{"compound": "Hf2NbGa", "system": "(110)-cut slab, approximately 7 Å thick, with Zn on the outermost Ga sites", "method": "r2SCAN", "work function [eV]": 4.33}
{"compound": "AgCu9", "space_group": "C2/m", "system": "(100) surface, 8.1 Å film", "method": "r2SCAN", "work function [eV]": 4.31}
{"compound": "ScZrSe", "system": "(101)-cut slab, about 10 Å thick, orientation given in the ordered crystal's axes, with yttrium in place of the outermost scandium", "method": "MS-B86bl", "work function [eV]": 3.07}
{"compound": "Mg8Bi (100) surface", "space_group": "I4/mmm, #139", "system": "9.7 Å thin film", "method": "HSEsol+SOC", "work function [eV]": 3.56}